{"compound": "Ta2MoS2Se4", "space_group": "P3m1", "method": "HSEsol", "density of states within about 0.2 eV of the Fermi level [states/eV per atom]": 0.348}
{"compound": "Mo2Cr3Fe", "space_group": "R-3m", "system": "on the lattice of Nb2Cr3Fe", "method": "optPBE-vdW", "density of states within about 0.2 eV of the Fermi level [states/eV per atom]": 1.504, "spin polarisation near the Fermi level [%]": -4.96, "largest spin moment on one atom [μB]": 0.818}